DFT results

When the gas-phase oxidative addition Ni(CO)3 + H2S → NiH(SH)(CO)3 is calculated with ωB97X-D3(BJ) (remark: a species has a lower, rearranged form), the S···H distance for the cleaved bond in the product is 3.71 Å, the S-H Mayer BO (cleaved bond, product) is 0.07, the Ni-S distance in the product (new bond) is 2.25 Å, the BO_Mayer(Ni–S) of the new bond in the product is 0.87, the Ni-H distance in the product (new bond) is 1.45 Å and the BO_Mayer(Ni–H) of the new bond in the product is 0.76. When the gas-phase oxidative addition PtCl2(CO) + H2S → PtH(SH)Cl2(CO) is calculated with ωB97X-D3(BJ) (remark: a species has a lower, rearranged form), the S···H distance for the cleaved bond in the product is 2.72 Å, the S-H Mayer BO (cleaved bond, product) is 0.11, the Pt-S distance in the product (new bond) is 2.25 Å, the BO_Mayer(Pt–S) of the new bond in the product is 1.00, the Pt-H distance in the product (new bond) is 1.51 Å and the BO_Mayer(Pt–H) of the new bond in the product is 0.88.